DFT results

| crystal | space group | case | functional | result |
|---|---|---|---|---|
| HfTi4S10 | C2/m | +0.8% biaxial strain in the (001) plane | rVV10 | ΔE vs. the undeformed cell 0.806 meV/atom; mean in-plane normal stress in the tension-positive convention 0.811 GPa |
| Li4CuNBrCl | Imm2, orthorhombic | (010) plane strained biaxially by -1% | GGA-PBEsol | ΔE vs. the undeformed cell 1.214 meV/atom; mean in-plane normal stress in the tension-positive convention -1.231 GPa |
| Zn2TeSe | Cm, monoclinic | (001) plane strained biaxially by +2.4% | GGA-PBEsol | ΔE vs. the undeformed cell 3.485 meV/atom; mean in-plane normal stress in the tension-positive convention 0.767 GPa |
| Al4PAs2Sb | P-42m | +1.2% uniaxial strain along [110] | PET-OMat-S (machine-learned potential) | ΔE vs. the undeformed cell 0.948 meV/atom; longitudinal stress in uniaxial tension (+) or compression (−) 1.071 GPa |
| HgZn5S4Te2 | R3, rhombohedral | under +3% shear between [11-20] and [0001] | r2SCAN meta-GGA | ΔE vs. the undeformed cell 1.458 meV/atom; shear stress τ 0.663 GPa |
| K4Cu4SeS3 | Imm2 | +2.4% biaxial strain in the (010) plane | GGA-PBEsol | ΔE vs. the undeformed cell 11.24 meV/atom; mean in-plane normal stress in the tension-positive convention 3.286 GPa |
| 2H delafossite CuAlO2 | - | (11-20) plane strained biaxially by -1.2% | r2SCAN meta-GGA | ΔE vs. the undeformed cell 4.606 meV/atom; mean in-plane normal stress in the tension-positive convention -6.336 GPa |
| Hg2GeSiAs4 | I-4, tetragonal | -1% uniaxial deformation along [001] | SOGGA | ΔE vs. the undeformed cell 0.383 meV/atom; longitudinal stress in uniaxial tension (+) or compression (−) -0.471 GPa |